First-principles data

Crystal, Symmetry, Case, Method, Remark, Surface energy γ [J/m²]
triclinic InSb2Se(010) surface, "P-1, No. 2", slab thickness = 7.0 Å, MS-PBEl, doubtful: it includes the strain energy of another functional's geometry, 0.0
orthorhombic AuPd5(100) surface, "Cmmm, No. 65", slab thickness = 7.8 Å, HSE06 hybrid DFT, doubtful: it includes the strain energy of another functional's geometry, 1.4
orthorhombic ordered GaP0.4Sb0.6(010) surface, "Imm2, No. 44", slab thickness = 10.3 Å, PET-OMAD-S (machine-learned potential), -, 0.5
orthorhombic AlBP2(100) surface, "Pmn21, No. 31", slab thickness = 5.2 Å, r2SCAN+D3(BJ), -, 1.1
triclinic LiC2HO2(010) surface, "P-1, No. 2", slab thickness = 14.1 Å, r2SCAN meta-GGA, -, 0.3
rhombohedral Ag6Al(0001) surface, "R-3, No. 148", slab thickness = 4.7 Å, r2SCAN+SOC, doubtful: it includes the strain energy of another functional's geometry, 0.9
orthorhombic Cd2SeTe2Zn(010) surface, "Cmc21, No. 36", slab thickness = 3.8 Å, WC, doubtful: it includes the strain energy of another functional's geometry, 0.3
hexagonal Pt2Sc3Sn3(10-10) surface, "P-62m, No. 189", slab thickness = 19.3 Å, SOGGA, doubtful: it includes the strain energy of another functional's geometry, 1.6
tetragonal FeNiZn2(110) surface, "P4/mmm, No. 123", slab thickness = 7.4 Å, DFT-LDA, doubtful: it includes the strain energy of another functional's geometry, 2.5
tetragonal PSb2Y3(100) surface, "I4/mmm, No. 139", slab thickness = 10.5 Å, r2SCAN meta-GGA, -, 1.2
orthorhombic ordered Zr0.5Ti0.5Si2(100) surface, "Pmma, No. 51", slab thickness = 7.2 Å, r2SCAN meta-GGA, -, 1.6
Zr4CuGa, P4/mcc, "(101) surface, 8.1 Å film", HSEsol, doubtful: it includes the strain energy of another functional's geometry, 1.8
monoclinic C2Sc2V(010) surface, "C2/c, No. 15", slab thickness = 9.7 Å, PET-MAD-S 1.6 (machine-learned potential), -, 2.2
L12 AuCu3, Pm-3m, "(311) surface, 5.6 Å film", vdW-DF3-opt2, doubtful: it includes the strain energy of another functional's geometry, 1.7
orthorhombic SnZr3(001) surface, "Cmcm, No. 63", slab thickness = 5.1 Å, GGA-PBEsol, -, 1.6
tetragonal Hf8Sn(100) surface, "I4/mmm, No. 139", slab thickness = 14.2 Å, GGA-PBEsol, -, 2.2
orthorhombic Ag3Mg3Zn2(100) surface, "Immm, No. 71", slab thickness = 8.3 Å, HSE06 hybrid DFT, doubtful: it includes the strain energy of another functional's geometry, 1.0
hexagonal Ni3Ta2Zn(10-10) surface, "P63/mmc, No. 194", slab thickness = 4.2 Å, HSEsol, doubtful: it includes the strain energy of another functional's geometry, 2.7
monoclinic Cd4S3Se2Zn(010) surface, "Cm, No. 8", slab thickness = 4.1 Å, GGA-PBEsol, -, 0.3
rhombohedral ordered Hg0.5Zn0.5O(10-10) surface, "R-3m, No. 166", slab thickness = 4.6 Å, SevenNet-0 (machine-learned potential), -, 0.7
cubic Ba2CaO6Ru(110) surface, "Fm-3m, No. 225", slab thickness = 8.8 Å, r2SCAN meta-GGA, not the ground state, 1.0
orthorhombic Ag2GeTe3(100) surface, "Imm2, No. 44", slab thickness = 8.9 Å, r2SCAN meta-GGA, -, 0.2
wurtzite-derived Mg2SbN3, Cmc21, "(110) surface, 5.1 Å film", PBEsol+D3(BJ), doubtful: it includes the strain energy of another functional's geometry, 2.1
BaRu2Ge2, Fddd, "(100) surface, 9.5 Å film", r2SCAN+SOC, doubtful: it includes the strain energy of another functional's geometry, 1.4
cubic HfMgPtZn(110) surface, "F-43m, No. 216", slab thickness = 6.8 Å, PET-OMAD-S (machine-learned potential), -, 1.4
tetragonal Fe2PdTi3(110) surface, "P4/mmm, No. 123", slab thickness = 8.1 Å, HSE06 hybrid DFT, doubtful: it includes the strain energy of another functional's geometry, 2.5
tetragonal Nb4Ru5Zn(101) surface, "P4/mmm, No. 123", slab thickness = 12.3 Å, HSE06 hybrid DFT, doubtful: it includes the strain energy of another functional's geometry, 2.6
rhombohedral OZn(11-20) surface, "R3m, No. 160", slab thickness = 8.1 Å, r2SCAN+D3(BJ)-ATM, -, 1.3
tetragonal Ga3Ni2Ru(101) surface, "P4/mmm, No. 123", slab thickness = 8.4 Å, r2SCAN meta-GGA, -, 2.0
tetragonal Ir3Rh2(110) surface, "I4/mmm, No. 139", slab thickness = 5.7 Å, PET-OMAD-S (machine-learned potential), -, 2.9
Pt6Ni5Al, C2/m, "(100) surface, 19.4 Å film", GGA-PBEsol, -, 1.9
monoclinic GaPSbSr2(010) surface, "P21/m, No. 11", slab thickness = 6.6 Å, GGA-PBEsol, -, 0.6